First-principles data

Sr4H4I3Br in No. 156 was studied in r2SCAN+rVV10, where its E_f equals -1.30 eV atom⁻¹.

Within r2SCAN+rVV10, metatitanic acid (TiO(OH)2) in No. 46 is found to have an E_f of -2.16 eV atom⁻¹.

Within r²SCAN, InAlTe3 in No. 9 is found to have an E_f of -0.50 eV atom⁻¹.

Within r²SCAN, CsKO in No. 216 is found to have an E_f of -1.07 eV atom⁻¹.

Within r2SCAN+rVV10, K11Na10Cl21 in No. 12 is found to have an E_f of -2.18 eV atom⁻¹.

Hf6N in No. 148 was studied in r²SCAN, where its E_f equals -0.61 eV atom⁻¹.

Within r2SCAN+rVV10, Na2WO4 in Fd-3m is found to have an E_f of -2.36 eV atom⁻¹. In the lab, it shows a formation enthalpy of -2.293 eV/atom (298 K).

Pd3W4Se4S10 in No. 5 was studied in optB86b-vdW, where its E_f equals -0.60 eV atom⁻¹.

PdZrSe2S2 in No. 164 was studied in r2SCAN+rVV10, where its E_f equals -1.04 eV atom⁻¹.

LuScS2 in No. 141 was studied in r²SCAN, where its E_f equals -2.09 eV atom⁻¹.

iron(III) selenide (Fe2Se3) in No. 44 was studied in r²SCAN, where its E_f equals -0.31 eV atom⁻¹.

bismuth selenobromide (BiSeBr) in No. 31 was studied in r2SCAN+rVV10, where its E_f equals -0.59 eV atom⁻¹.